DFT results

Q: What does LAK give for an ultrathin sheet of monoclinic ordered MoS<sub>1.5</sub>Se<sub>0.5</sub> (space group #11) (2-layer slab)?
A: The electron affinity χ is 4.45 eV.

Q: What does PET-OMAD-S+D3(BJ) (machine-learned potential) give for an ultrathin sheet of monoclinic InSb<sub>3</sub>Te<sub>6</sub> (space group #6) (number of layers: 1)?
A: The energy of cleavage is 0.77 J m-2.

Task: estimate the HSE06@PBE result for the monoclinic LiSbSe<sub>2</sub> (010) surface (space group #8) (11.4 Å thick).
Answer: calculated VBM–CBM gap 1.12 eV

Q: What does DFT (PBE) give for monoclinic TaAs<sub>2</sub> (tantalum diarsenide) (space group #12)?
A: The ΔH<sub>f</sub> is -0.47 eV atom⁻¹.